Simulation summary

Ho2Cu3ScO6 in P63/mcm by r²SCAN => formation enthalpy -2.61 eV atom⁻¹
Be9Al22Si9As40 in P2 by HSE => formation enthalpy -0.44 eV atom⁻¹
Sc5Hf2Ta3Os10 in I4/mmm by r²SCAN => formation enthalpy -0.63 eV atom⁻¹
Ca4PbO5 in I4/m by HSE => formation enthalpy -2.54 eV atom⁻¹
NiIrIn3 in P21/m by GGA-PBEsol => formation enthalpy -0.16 eV atom⁻¹
Y7Cu16ZnO32 in P1 by HSE => formation enthalpy -1.58 eV atom⁻¹
BaSi7P10 in P1 by r2SCAN+rVV10 => formation enthalpy -0.38 eV atom⁻¹
Fe7Al3B8 in P6/mmm by r²SCAN => formation enthalpy -0.24 eV atom⁻¹
TlLaSe2 in P63/mmc by r²SCAN => formation enthalpy -1.66 eV atom⁻¹
YAg7Al6O14 in R-3 by r²SCAN => formation enthalpy -2.18 eV atom⁻¹
Sr4Cd2As2Se3 in P-3m1 by r2SCAN+rVV10 => formation enthalpy -1.66 eV atom⁻¹
Hf3Hg4C2 in P-3m1 by r²SCAN => formation enthalpy -0.55 eV atom⁻¹
Mn2Si3O(PO4)6 in R-3 by r2SCAN+U => formation enthalpy -2.50 eV atom⁻¹
In2Ta3HS6 in P-3c1 by r2SCAN+rVV10 => formation enthalpy -0.97 eV atom⁻¹
Zn3BeO4 in Pmn21 by r2SCAN+rVV10 => formation enthalpy -1.98 eV atom⁻¹
W25Mo3GeAs in P4mm by r²SCAN => formation enthalpy -0.01 eV atom⁻¹
zinc tin phosphide in Pna21 by r2SCAN+rVV10 => formation enthalpy -0.25 eV atom⁻¹ [lab value: ZnSnP2 (I-42d): formation enthalpy -86.6 kJ/mol]
KGe2SiP3 in Pmc21 by r²SCAN => formation enthalpy -0.32 eV atom⁻¹
Fe3(AsO3)(AsO4)2 in P1 by r2SCAN+U => formation enthalpy -1.44 eV atom⁻¹
Mn3TiN4 in I-42m by r²SCAN => formation enthalpy -0.82 eV atom⁻¹
(As4S5)(S8)3 in P1 by r2SCAN+rVV10 => formation enthalpy -0.02 eV atom⁻¹
ordered CsGa0.5Al0.5Se2 in C2 by r²SCAN => formation enthalpy -1.28 eV atom⁻¹
HfFe6Si4P2 in Immm by r²SCAN => formation enthalpy -0.32 eV atom⁻¹
Mn2CoNiGe2 in P21/m by r²SCAN => formation enthalpy -0.27 eV atom⁻¹